α-cristobalite SiO2(101) with 4.9 NH2 per nm², etch step (*O)2Si(OH)2 + H2O(g) + H2O(g) → (*O)Si(OH)3 + *OH + H2O(g) (H2O breaking the Si-O back bond, with a second H2O as the proton's relay; once the site has reacted with 1 H2O), 1.63 nm² surface cell; r²SCAN+rVV10 (remark: the surface is metastable, as it has a lower form; charges from the smooth valence density); Bader charge on the reacting Si in the TS 3.24 e
H-terminated 4H-SiC(0001) with one H per surface Si, reaction Si-H* + InMe3 → Si-InMe2* + CH4 (ligand exchange on a hydrogen-ended surface), 0.98 nm² supercell; r²SCAN+rVV10 (remark: on the hexagonally stacked one of this polytype's two terraces; charges from the smooth valence density); net Bader charge of the reacting Si at the TS 1.94 e; net Bader charge of the reacting H at the TS -0.06 e; net Bader charge of the reacting In at the TS 1.19 e; net Bader charge of the reacting C at the TS -0.37 e